Calculated properties

With r2SCAN meta-GGA, we obtain for TlBO$_2$ (thallium metaborate) in P$\bar{1}$ a Wulff-averaged surface energy of 0.13 J/m2, a proportion of the equilibrium particle surface occupied by the dominant facet type of 35 %, a flatness of the equilibrium crystal shape of 1.46, an elongation of the Wulff shape of 1.31, an ECS sphericity of 0.82 and an energy of formation for a particle 5 nanometres in size of -1.917 eV atom⁻¹. Calculations on ordered In$_{0.5}$Al$_{0.5}$N in P1 with r2SCAN+rVV10 yield a density of 5.56 g/cm3, an energy relative to the most stable decomposition products of 42 meV per atom and a cohesion energy of 4.87 eV atom⁻¹. Calculations on a neutral germanium vacancy in Mg$_7$Ge$_9$O$_{24}$ in P2 (Ge-rich) with r2SCAN meta-GGA yield an energy of formation of -0.5 eV. With r2SCAN meta-GGA, we obtain for Li$_4$Sc$_3$Zr$_7$Ir$_8$Cu$_3$Sn$_6$Sb$_4$ in Cm a high-frequency relative permittivity of 17.99, a lowest Γ-point optical vibrational wavenumber of 51 cm⁻¹ and a frequency of the highest optical mode at the Γ point (LO–TO splitting included) of 401 cm⁻¹. Calculations on K$_2$Nd$_{18}$Te$_{21}$ in P$\bar{6}$2m with r2SCAN+rVV10 (remark: 4f moments left out) yield a net magnetic moment μ of 0.0 μ_B/atom. Calculations on Y$_7$In$_3$O$_2$ in I4/mmm with r2SCAN meta-GGA yield an atomic volume of 24 Å^3/atom. With HSE06 hybrid DFT, we obtain for Ag2MgGeS4 in I-42m a computed E$_g$ (direct) of 2.00 eV. Calculations on Pb$_2$Bi$_2$O$_4$Te in I4/mmm (orbitals: Bi O Pb Te) with the single-layer tool (HSE06, on r2SCAN+rVV10's structure) yield a HSE06 energy gap of a single layer in vacuum of 0.75 eV. Calculations on NaLiBa$_2$B$_{12}$Se$_2$ in C222$_1$ with r2SCAN meta-GGA yield a Wulff-averaged surface energy of 0.74 J/m2, a proportion of the equilibrium particle surface occupied by the dominant facet type of 63 %, a flatness of the equilibrium crystal shape of 3.86, an elongation of the Wulff shape of 1, an ECS sphericity of 0.69 and an energy of formation for a particle 5 nanometres in size of -0.535 eV atom⁻¹. Calculations on Cu$_6$PtO$_8$ in Immm with r2SCAN meta-GGA yield a density of 6.85 g/cm3, an energy relative to the most stable decomposition products of 40 meV per atom, a cohesion energy of 4.15 eV atom⁻¹ and a total DOS at the Fermi energy of 0.32 per eV per atom. Calculations on V$_2$Re in I4/mmm with r2SCAN meta-GGA yield a bulk modulus B$_0$ of 263 GPa. With r2SCAN meta-GGA, we obtain for the (001) facet of Ni$_6$RhZn$_3$Ga$_2$ in P1 (remark: on the NiRhZn2 side of (001), C next to Rh, H to Ni and Rh) a r2SCAN dissociative adsorption energy of CH$_4$ (adjacent fragments) of 0.07 eV. Calculations on TlLa2BiO7 in P4122 with r2SCAN meta-GGA yield a density of 7.94 g/cm3, an energy relative to the most stable decomposition products of 6 meV per atom and a cohesion energy of 5.15 eV atom⁻¹. With r2SCAN+rVV10, we obtain for CsY$_3$Zr$_5$N$_9$ in P3m1 (face: (0 1 6)) a proportion of the equilibrium particle surface occupied by the dominant facet type of 71 %, an elongation of the Wulff shape of 1 and a proportion of the equilibrium crystal habit covered by {016} faces of 27 %. Calculations on TaCd$_6$Al$_2$ in I4/mmm with r2SCAN meta-GGA yield an atomic volume of 20 Å^3/atom. With r2SCAN+rVV10, we obtain for LiW$_4$Si$_9$P$_{15}$ in P$\bar{3}$m1 a Wulff-averaged surface energy of 0.61 J/m2, a proportion of the equilibrium particle surface occupied by the dominant facet type of 74 %, a flatness of the equilibrium crystal shape of 5.26, an elongation of the Wulff shape of 1, an ECS sphericity of 0.60 and an energy of formation for a particle 5 nanometres in size of -0.145 eV atom⁻¹.